- HNMe2 adsorbed on amorphous Al2O3 with 7.2 OH per nm², coverage 0.90 per nm², intact: HSE06-D3//r2SCAN+rVV10 (remark: not checked against measurements; one small patch, and a learned potential made the glass; the surface is metastable, as it has a lower form) adsorption energy (negative if bound) -1.45 eV
- HF on O-precovered Ru(0001) (11.8 O/nm²), periodic surface cell of 1.02 square nanometres: RPBE//rev-vdW-DF2 (remark: the same calculation in rev-vdW-DF2 missed its lab check on clean surfaces) adsorption energy (negative if bound) 0.02 eV, change in adsorption energy from the clean surface (positive if weaker) -0.02 eV